Calculated properties

Formula  Case  Theory  Remark  Relative change in interlayer spacing from the bulk value for cation layers 1 and 2 (layer 1 at the surface, mean of the two faces) [%]  Relative change in interlayer spacing from the bulk value for cation layers 2 and 3 (layer 1 at the surface, mean of the two faces) [%]
free-standing (111) slab of monoclinic (P21/c) HfO2 with 5 cation layers  in-plane lattice: relaxed, reference area: as cut, surfaces: bare  r2SCAN+rVV10  this method missed its lab check  0.7  1.4